{"compound": "bare m-HfO2(-111) surface", "system": "surface Hf atom (bonded to 6 O, and to I of the adsorbate; 1.3 Å below the adsorbate-free surface's top heavy atom; one of 4 alike) beside reacted SiI4 (split into I3Si (on Hf and O) and I (on Hf)), adsorbate coverage of 0.76 per nm²", "method": "PBEsol ΔSCF on r2SCAN+rVV10 geometries", "remark": "its lab check passed, but had no case like this; other products may be lower; less sure for a transition metal in a compound", "Hf 4f7/2 CLS relative to the substrate component [eV]": -0.08}